1. Rh3Sc2Si [R-3m, no. 166]: r²SCAN intraband plasma frequency 4.32 eV, square root of the mean-square Fermi velocity 4.21 ×10⁵ m/s, product of resistivity and mean free path 12.2 ×10⁻¹⁶ Ω m², ħω_p,min 3.18 eV, ω_p,max 5.99 eV, resistivity–mean free path product along the best axis 6.89 ×10⁻¹⁶ Ω m²